Calculated properties

When the neutral Si vacancy (V_Si) in tetragonal Ge3Si2C (I-4m2) (supercell of 54 atoms) is calculated with r²SCAN, the density of states within about 0.4 eV of the Fermi level is 0.096 states/eV per atom.
We ran r²SCAN on neutral H at an interstitial site (H_i) in tetragonal Au4Al (I4/m) (supercell of 25 atoms) and found that its density of states within about 0.4 eV of the Fermi level is 0.251 states/eV per atom.
When a neutral Cu-on-Sn antisite defect (Cu_Sn) (site 1 of 2) in hexagonal Au4CuSn3 (P-6m2) (supercell of 32 atoms) is calculated with r²SCAN, the density of states within about 0.4 eV of the Fermi level is 0.388 states/eV per atom.
When the neutral Co self-interstitial (Co_i) in tetragonal UCoGa5 (P4/mmm) (supercell of 28 atoms) is calculated with GGA-PBEsol, the density of states within about 0.4 eV of the Fermi level is 0.997 states/eV per atom, the spin polarisation near the Fermi level is 4.89 % and the largest spin moment on one atom is 0.605 μB.
We ran MN15-L on Hf2MoPb (P4/mmm) and found that its density of states within about 0.4 eV of the Fermi level is 0.472 states/eV per atom.
We ran GAM on a Sc substitutional on Ti (Sc_Ti) (next to 3 In, 8 Pd and 3 Ti) in trigonal Ti2Pd3In (P-3m1) (1 of 12 replaced) and found that its density of states within about 0.4 eV of the Fermi level is 1.159 states/eV per atom.
When the neutral Pt vacancy (V_Pt) in tetragonal IrPt (P4/nmm) (supercell of 32 atoms) is calculated with r²SCAN+D3(BJ)-ATM+SOC, the density of states within about 0.4 eV of the Fermi level is 1.073 states/eV per atom.
We ran BLYP on A15 Mo3Al (Pm-3n) and found that its density of states within about 0.4 eV of the Fermi level is 0.463 states/eV per atom.
We ran vdW-DF2 on CaCu2Al2 (I4/mmm) and found that its density of states within about 0.4 eV of the Fermi level is 0.477 states/eV per atom.
When a Cd substitutional on vanadium (Cd_V) in C15 TaV2 (Fd-3m) (1 of 16 replaced) is calculated with MS-B86bl, the density of states within about 0.4 eV of the Fermi level is 0.909 states/eV per atom.
When a Na substitutional on Ag (Na_Ag) (site 1 of 2) in tetragonal Ag3BiSe4 (I-42m) (1 of 12 replaced) is calculated with r²SCAN, the density of states within about 0.4 eV of the Fermi level is 0.529 states/eV per atom.
We ran r²SCAN on the neutral Ni vacancy (V_Ni) in tetragonal Sc5RuNi2 (I4/mcm) (supercell of 32 atoms) and found that its density of states within about 0.4 eV of the Fermi level is 0.861 states/eV per atom.